Calculated properties

LaPt2In in Amm2 / r²SCAN / calculated electronic band gap 0.00 eV
PbMn3I8 in R-3m / r²SCAN+U+rVV10 / magnetic moment per atom 0.00 Bohr magnetons per atom
Ti2AlB2 in P4/mbm / r²SCAN / mean net atomic charge of Ti from Bader analysis 1.36 e / mean net atomic charge of Al from Bader analysis 1.31 e / mean net atomic charge of B from Bader analysis -2.01 e
LaRuSbO6 in P312 / r²SCAN / average volume per atom 13.9 A^3/atom